monoclinic ZrO2 [P21/c], La on Zr's site next to N on O's site, charge -1, spin 1/2, on the O site with 4 Zr at a mean 2.21 Å, about C1 symmetry, nucleus: Zr with 6 O at 2.05 to 2.36 Å and 1 N at 2.19 Å, 2.19 Å from the atom with the most spin by DD-PBE0 on HSE06 geometries (remark: this charge is never the stable one; the isotropic part lacks core polarization) -> anisotropic component (A∥ − A_iso)/2 of the ⁹¹Zr hyperfine tensor -1.09 MHz
ordered Hf₀.₅Zr₀.₅O₂ [Pc], Al–Ti complex (Al_{Hf}–Ti_{Hf}), polar orthorhombic phase, Hf and Zr in alternate (001) planes, charge 0, spin 1/2, about C1 symmetry, nucleus: Zr with 7 O at 2.01 to 2.28 Å, 2.25 Å from the atom with the most spin by PBEsol on HSE06 geometries (remark: a lower, rearranged state exists; the isotropic part lacks core polarization) -> anisotropic component (A∥ − A_iso)/2 of the ⁹¹Zr hyperfine tensor -0.53 MHz